Compound & Space group & System & Theory & Remark & Result \\
\hline
W$_{4}$TiSi$_{10}$ & I4/mmm & Al$_\text{Si}$ defect (site 5 of 5), dopant: Al, 5% & hybrid DFT (HSE06) & - & density of states within about 0.4 eV of the Fermi level 0.160 states/eV per atom \\
Al$_{8}$In(100) surface & I4/mmm & 13.2 Å thick film & DFT (PBEsol) & - & density of states within about 0.2 eV of the Fermi level 0.403 states/eV per atom \\
Ga$_{2}$MnSbO$_{8}$ & Cmmm & neutral V$_\text{O}$ defect (next to 1 Ga, 1 Mn and 1 Sb), 24-atom cell, chemical potentials of the pure elements & DFT (r2SCAN) & doubtful & formation energy 1.00 eV \\
SnTi$_{3}$ & Pm-3m & Ga$_\text{Sn}$ defect, 1 out of 8 & optPBE-vdW & - & substitution energy -0.15 eV \\
BiHfTe & R-3m & free-standing 2D crystal, 1L & r2SCAN+D3(BJ) & - & work function 4.66 eV \\
Al$_{3}$In$_{5}$PSb$_{7}$ & Pm & - & DFT (LDA) & - & calculated gap between filled and empty levels 0.034 eV \\
Zn$_{2}$Ag$_{5}$Ca$_{2}$ & P4/mmm & neutral Ca$_\text{i}$ defect, 36-atom cell, chemical potentials of the pure elements & WC & doubtful: it includes the strain energy of another functional's geometry & formation energy 1.18 eV \\
Tl$_{2}$SeBr$_{6}$ & I4/m & neutral V$_\text{Tl}$ defect, 36-atom cell, chemical potentials of the pure elements & AM05 & doubtful: it includes the strain energy of another functional's geometry & formation energy 2.49 eV \\
CuZn2GaTe4 & I-42m & Se substituting for Te, 1 in 20 & DFT (r2SCAN) & - & substitution energy -0.38 eV \\
RhBaF$_{6}$ & R-3m & Cl$_\text{F}$ defect, 1 out of 18 & DFT (LDA) & - & density of states within about 0.4 eV of the Fermi level 0.716 states/eV per atom \\
ZnAuHf$_{4}$C$_{2}$ & P-6m2 & O$_\text{C}$ defect, 1 out of 8 & DFT (PBEsol) & - & density of states within about 0.4 eV of the Fermi level 0.571 states/eV per atom \\
InGa3AlN5 & Imm2 & neutral In vacancy, 50-atom cell, from the pure elements & r2SCAN+rVV10 & - & formation energy 5.72 eV \\